First-principles data

At the HSE06 (relaxed in HSE06) level, fluorine incorporated in place of oxygen in an amorphous InGaZnO4 network quenched at 3 kelvin per picosecond (at an O site originally bonded to Zn at 1.96 Å, Ga at 2.02 Å, In at 2.19 Å, In at 2.26 Å) (remark: a learned potential made the glass; not checked against measurements; one site in one model) shows a Fermi level, counted upwards from the conduction band minimum, at which the ion takes two electrons and parts into a neutral O vacancy and a distant ion (charge +1) of 0.63 eV.